Calculated properties

1. Ca$_{6}$BiO$_{8}$ in Fm$\bar{3}$m, No. 225: r2SCAN site moments (Bi) 0.05 μB
2. Y$_{2}$C in P6$_{3}$/mmc, No. 194: r2SCAN site moments (Y) 0.03 μB
3. Ti3VFe4 in P4/mmm: r2SCAN site moments (V) -1.53 μB
4. CrSeCl in P3m1: r2SCAN+rVV10 site moments (Cr) 2.93 μB, site moments (Se) -0.18 μB